First-principles data

[r²SCAN] FeRu2Ir9 (No. 123): electronic DOS at the Fermi energy = 0.75 per eV per atom
[r²SCAN] Ti11Ir4Zn9 (Cmmm): electronic DOS at the Fermi energy = 0.44 per eV per atom